First-principles data

Compound & Symmetry & Method & Result \\
\hline
Bi$_{3}$La$_{6}$Sb$_{2}$Te & C2/m, no. 12 & r2SCAN+rVV10 & V$_{zz}$ at the Sb nucleus -0.90 ×10²¹ V/m²; EFG asymmetry (Sb) 0.73; size of the Sb NMR quadrupolar coupling C$_{Q}$ 11.8 MHz; highest nuclear quadrupole resonance frequency of antimony 3.25 MHz; V$_{zz}$ at the Te nucleus 1.62 ×10²¹ V/m²; EFG asymmetry (Te) 0.69 \\
FeNi9Sn2 & P4/mmm & r²SCAN & V$_{zz}$ at the Fe nucleus 0.72 ×10²¹ V/m²; EFG asymmetry (Fe) 0.00; V$_{zz}$ at the Sn nucleus 1.43 ×10²¹ V/m²; EFG asymmetry (Sn) 0.00 \\